Simulation summary

r2SCAN gives Y2RhIrB2N2 (P-4m2) a plasma frequency of 3.14 eV, a rms Fermi velocity of 5.63 ×10⁵ m/s, a resistivity times mean free path of 30.5 ×10⁻¹⁶ Ω m², a lowest plasma frequency of 3.05 eV, a highest plasma frequency of 3.18 eV and a resistivity times mean free path along best axis of 27.7 ×10⁻¹⁶ Ω m².
r2SCAN+rVV10 predicts that Ta4Ni3S16 (C2/m) has a plasma frequency of 0.98 eV, a rms Fermi velocity of 2.11 ×10⁵ m/s, a resistivity times mean free path of 128 ×10⁻¹⁶ Ω m², a lowest plasma frequency of 0.31 eV, a highest plasma frequency of 1.54 eV and a resistivity times mean free path along best axis of 59.6 ×10⁻¹⁶ Ω m².